First-principles data

Compound; Case; Theory; Remark; Total cross section for ionization by electron impact at 500 eV [Å²]; Total cross section for ionization by electron impact at 1000 eV [Å²]
gaseous CoMe(CO); name: carbonyl(methyl)cobalt; binary-encounter-Bethe (BEB) theory on Hartree-Fock orbitals with an ωB97M-V threshold; not checked against measurements; 5.07; 3.22